According to r2SCAN+rVV10, monoclinic Se4SnV in P2/m (on the lattice of VSnS4) has a DOS within ~0.2 eV of EF of 0.450 states/eV per atom, a spin polarization near EF of 55.77 % and a maximum atom-resolved spin moment of 1.383 μ_B.
According to PBE, hexagonal Ge3N8Si3 in P-6 (+2% uniaxial strain along [0001]) has an atomic volume of 12 Å³ per atom.
At the rev-vdW-DF2 level, SbOCl3 in P42/mnm (at 1.5 GPa) shows an atomic volume of 21 Å³ per atom.
According to SCAN, Pt4GeSi3 in Pm (remark: doubtful: it includes the strain energy of another functional's geometry) has an E_f of -0.8 eV per atom.